Computed values

| compound | case | functional | remark | core-level W 4f7/2 binding energy (from the Fermi level, calibrated to one measured line) [eV] | core-level W 4f7/2 binding-energy shift (relative to the substrate's own line) [eV] |
|---|---|---|---|---|---|
| clean W(110) surface | surface W atom (bonded to H and 10 W, and to Mo of the adsorbate; level with the adsorbate-free surface's top heavy atom) beside reacted Mo(NMe2)4 (split into C8H22MoN4 (on W) and 2 × H (on W)), surface coverage 0.88 nm⁻² | PBEsol ΔSCF on r²SCAN+rVV10 geometries | its lab check passed, but had no case like this; other products may be lower | 31.07 | -0.32 |